Formula, Symmetry, Functional, Remark, Energy relative to the composition-weighted average of Pt2Si and Ni2Si in their P-62m forms [meV atom⁻¹]
Ni5PtSi3, "Amm2, orthorhombic", r²SCAN, doubtful: it includes the strain energy of another functional's geometry, 22.94